Within r2SCAN+rVV10, cadmium-doped ZnO, hexagonal BN-like polymorph with planarity enforced, 25% cation-site doping (in-plane cell vectors of the wurtzite phase's (0001) plane scaled by 0% biaxial strain, one special quasi-random Zn36Cd12O48 cell) (remark: not checked against measurements) is found to have an energy above the wurtzite film of 217.2 meV per formula unit.
Ga_Nb in a-Ni60Nb40 (average over sites) was studied in r2SCAN (remark: a learned potential made the glass), where its Bader charge on the Ga atom equals -0.08 e, its Bader atomic volume of Ga equals 15.1 Å³, its m_Ga equals 0 μB and its nearest-neighbour distance from Ga equals 2.54 Å.
Within r2SCAN+rVV10 with HSE06 band edges, rhodium substituting for arsenic in alpha-As2Se3 (4e site, 3 × Se at avg. 2.42 Å, most favorable growth limit for this defect, Δμ(Rh) = -1.73 eV, Δμ(As) = -0.34 eV vs. the elements) (remark: an unsure finite-size correction; not checked against measurements) is found to have a formation energy at the VBM for charge state -4 of 8.70 eV.
A copper interstitial paired with lutetium substituting for hafnium in baddeleyite-type HfO2 (charge -1, spin 1/2, about C1 symmetry, nucleus: O with 4 Hf at 2.08 to 2.30 Å and 1 Cu at 2.22 Å, 2.22 Å from the atom with the most spin) was studied in r2SCAN on HSE06 geometries (remark: this charge is never the stable one), where its oxygen-17 quadrupole coupling constant (QCC) equals 1.22 MHz and its site spin magnetisation (Voronoi-cell integration) equals 0.074 electrons.
Si2H6* → SiH3SiH2* + H* on Ni/Si-terminated NiSi(111) with 1.7 preadsorbed CH2CHCH2 per nm² (slab cell with a surface area of 1.16 nm²) was studied in r2SCAN+rVV10//rev-vdW-DF2 (remark: the same calculation in rev-vdW-DF2 missed its lab check on clean surfaces' barriers; it binds differently on the clean surface; the clean surface's value is doubtful; the top lies below the separated reactants or products), where its change in transition-state energy from the clean surface, with both energies relative to the gas equals 0.14 eV.
Within RPBE on r2SCAN geometries, Fe on W's site in W2N (space group I41/amd) (remark: not checked against measurements; the host's order may not be its lowest) is found to have a Fe impurity formation energy, referenced to bulk Fe and bulk W of -0.41 eV.
A Zn atom (bonded to 4 O; 3.88 Å from the defect) at an O vacancy with one H 2.8 Å away (charge -1; as H on metal; the missing O was bonded to 1 In, 1 Ga and 2 Zn; the metals nearest to the vacant site are Ga at 1.5 Å, In at 1.8 Å, Zn at 2.7 Å, Zn at 2.9 Å and Zn at 3.0 Å) in amorphous In-Ga-Zn oxide (In:Ga:Zn = 3:1:2) was studied in LAK on r2SCAN geometries (remark: such values missed their lab check; a learned potential made the glass; it may ionize in a larger cell; metals trap two of the electrons, and in HSE06 such forms are almost never as stable as charge +1), where its zinc-67 quadrupolar coupling C_Q equals 15.3 MHz.
Within rev-vdW-DF2//r2SCAN+rVV10, the removal of one surface atom as IrH(g) on initially clean Ir(111) after adsorption of 15.7 H atoms per nm² (0.76 nm² slab cell) (remark: not checked against measurements; an upper bound) is found to have an energy cost of removal at the easiest site found, with any ligands abstracted from the surface of 8.31 eV.
Within r2SCAN+rVV10, orthorhombic antipolar ZrO2 (space group No. 61, Pbca) containing beryllium on 3.12% of its cation sites and charge-balancing oxygen vacancies on 1.56% of its O sites (polar-phase (111) in-plane lattice, ε_∥ = 0%, this phase in its lowest-energy epitaxial orientation, single quasirandom Zr31BeO63 supercell) (remark: not checked against measurements) is found to have a smallest pseudocubic lattice constant of 5.047 Å, a b_pc (a_pc ≤ b_pc ≤ c_pc) of 5.093 Å and a longest pseudocubic lattice constant of 5.271 Å.
An indium vacancy defect paired with tin substituting for indium in bixbyite In2O3 (space group Ia-3) (In sites: CN = 6 to O, d_avg = 2.18 Å, and CN = 6 to O, d_avg = 2.19 Å, M = 2 μB (q = +2), 1 μB (q = +1)) was studied in HSE06 (remark: such energies were too low in their lab check), where its photon energy of vertical emission on electron capture at charge +2, if radiative equals 0.93 eV.
Within HSE06//r2SCAN+rVV10, initially clean rutile GeO2(110) with 5.6 O atoms per nm² each replaced by 2 F atoms (1.07 nm² slab cell) (remark: sensitive to the slab's thickness) is found to have a shift of the vacuum level from the unmodified surface, relative to the potential deep in the slab of 1.42 eV.
Within r2SCAN ΔSCF, an O atom (of a hydroxyl; neighbours In at 2.24 Å (which has 6 O), In at 2.30 Å (6 O), In at 2.32 Å (5 O); H at 0.973 Å; 0.97 Å from the defect) at interstitial H (charge -1; as a hydroxyl; nearest metals In at 2.6 Å, In at 3.0 Å, In at 3.0 Å, In at 3.3 Å and In at 3.3 Å) in In-Zn-O in the amorphous phase (In:Zn at. ratio 5:1) (remark: a learned potential made the glass; the structure isn't a minimum in HSE06; it may ionize in a larger cell; metals trap two of the electrons, and in HSE06 such forms are almost never as stable as charge +1; includes a lasting rearrangement of the glass; without the cell's charged background, about 0.2 eV higher per unit of positive charge) is found to have an O 1s binding energy relative to the average for oxygen in the defect-free film of 1.89 eV.
An O atom (bonded to 3 Ga at 1.89 to 1.93 Å) in a-In–Ga–Zn–O with cation ratio In:Ga:Zn = 1:2:1 (defect-free, melt-quenched sample 5) was studied in LAK on r2SCAN geometries (remark: such values missed their lab check; a learned potential made the glass), where its electric quadrupole coupling constant C_Q of the O-17 nucleus equals 4.36 MHz.
Zn_Hf point defect close to the interface of amorphous HfO2 on amorphous InGaZn4O7 (1.0 Å deep in the a-HfO2 layer measured from interface 2, bonded to 7 O) was studied in r2SCAN (remark: one site in one model; involves a charge at which the stack's own anions bond to each other; not converged with the cell's size; the same calculation in HSE06 missed its lab check), where its trap energy E_T − E_V for the 0/-2 transition, with respect to the a-InGaZn4O7 valence band equals 0.86 eV.
Within HSE06 + transition-state theory with r2SCAN prefactors, hydrogen interstitial defect in a-In-Sn-O, In/Sn = 1/1 (average over sites) (remark: a learned potential made the glass; not checked against measurements; in r2SCAN it would probably ionise first at some sites; a larger cell would probably lower r2SCAN's barrier at some sites) is found to have a log10 of the hop rate (s⁻¹) for the lowest-barrier H jump between metal atoms, charge state -1, 100 °C of 2.4, a log10 of the hop rate (s⁻¹) for the lowest-barrier H jump between metal atoms, charge state -1, 250 °C of 5.5 and a log10 of the hop rate (s⁻¹) for the lowest-barrier H jump between metal atoms, charge state -1, 400 °C of 7.2.
the second intermediate in the aqueous cleavage of the Si-Ge bond of Si(OH)2-Ge on an edge of a ten-atom cage cut from silicon and capped with H, as on a (100) face, with Si elsewhere (a cluster model of SiGe) by OH⁻ (3 further explicit waters, etchant at 1 mol/L, associative path; at this point: with the bond broken and a new group on the center) was studied in B3LYP-D4/C-PCM, where its Si-Ge bond distance (bond to the leaving group) equals 4.310 Å.